Simulation summary

crystal, space group, case, method, remark, result
Rh2Se3, Pbcn, -, r²SCAN + SOC, "The undoped crystal's own electrons and holes change the coefficient by 10 μV/K or more up to 10²⁰ per cm³ at 300 K, up to 10²⁰ at 600 K and up to 10²¹ at 900 K, and the second set's often at heavier doping and lower temperature too. Those values, of which some even have their sign reversed, hang on the overlap, and on giving electrons and holes the same relaxation time. r2SCAN can close a real gap. HSE06 gives these bands a gap of 0.20 eV", intrinsic electrical conductivity in the c direction divided by the relaxation time at 300 K 9.9 ×10¹⁸ per Ω m s; intrinsic electrical conductivity in the c direction divided by the relaxation time at 600 K 14 ×10¹⁸ per Ω m s; intrinsic electrical conductivity in the c direction divided by the relaxation time at 900 K 19 ×10¹⁸ per Ω m s
Ag2HgGeTe2Se2, Fmm2, electrons, r²SCAN + SOC, "The undoped crystal's own electrons and holes change the coefficient by 10 μV/K or more up to 10¹⁹ per cm³ at 300 K, up to 10¹⁹ at 600 K and up to 10²⁰ at 900 K, and the second set's often at heavier doping and lower temperature too. Those values hang on the overlap, and on giving electrons and holes the same relaxation time. r2SCAN can close a real gap. HSE06 gives these bands a gap of 0.20 eV", thermoelectric power at 300 K and a carrier density of 1e+18 cm⁻³ -62 μV K⁻¹; thermoelectric power at 300 K and a carrier density of 1e+19 cm⁻³ -119 μV K⁻¹; thermoelectric power at 300 K and a carrier density of 1e+20 cm⁻³ -47 μV K⁻¹
orthorhombic ZnFeAlO4, "Imma, #74", -, r²SCAN+U, -, Al–O nearest-neighbor distance 1.91 Å; Zn–O nearest-neighbor distance 1.96 Å; Fe–O nearest-neighbor distance 2.01 Å
hexagonal potassium tetrasilicate, "P63/m, #176", mobile electrons, r²SCAN + SOC, -, thermoelectric power at 900 K and a carrier density of 1e+18 cm⁻³ -538 μV K⁻¹; thermoelectric power at 900 K and a carrier density of 1e+19 cm⁻³ -342 μV K⁻¹; thermoelectric power at 900 K and a carrier density of 1e+20 cm⁻³ -160 μV K⁻¹
high-temperature barium metagermanate, -, -, DFT-r2SCAN, -, slope of E_g(T) at T = 300 K -1.57 meV/K; band gap ZPR -581 meV; band-gap renormalisation ΔE_g at T = 300 K -892 meV; band gap shift ΔE_g at 300 K relative to 0 K -311 meV; mean optical dielectric constant 3.10
orthorhombic NaOH·H2O, "Pbca, #61", mobile electrons, HSE06 + SOC, -, thermoelectric power at 900 K and a carrier density of 1e+18 cm⁻³ -549 μV K⁻¹; thermoelectric power at 900 K and a carrier density of 1e+19 cm⁻³ -352 μV K⁻¹; thermoelectric power at 900 K and a carrier density of 1e+20 cm⁻³ -168 μV K⁻¹
orthorhombic CsTmZnSe3, "Cmcm, #63", temperature: 300 K, r²SCAN+rVV10, -, "median speed of heat-carrying phonons along the lowest-κ direction 1.1 km/s; median τ_ph (heat carriers, lowest-κ direction) 16 ps"
monoclinic strontium metaniobate, "C2/m, #12", temperature: 300 K, DFT-r2SCAN, -, "median speed of heat-carrying phonons along the lowest-κ direction 1.9 km/s; median τ_ph (heat carriers, lowest-κ direction) 11 ps"
catamarcaite (Cu6GeWS8), -, temperature: 300 K, DFT-r2SCAN, -, frequency ω at which the normalized cumulative κ_L reaches 50% 33 cm^-1; frequency ω at which the normalized cumulative κ_L reaches 90% 52 cm^-1
orthorhombic Mg2InVN4, "Pmn21, #31", mobile electrons, HSE06 + SOC, -, peak thermoelectric power factor per relaxation time at 300 K 17 ×10¹⁰ W/(m K² s); peak thermoelectric power factor per relaxation time at 600 K 34 ×10¹⁰ W/(m K² s); peak thermoelectric power factor per relaxation time at 900 K 42 ×10¹⁰ W/(m K² s)
1T-vanadium(IV) sulfide, -, -, r²SCAN+rVV10, -, calculated band gap E_g 0.00 eV
TaW3, P4/mmm, -, PBEsol + SOC, -, electron-phonon resistivity at 300 K 4.5 μΩ-cm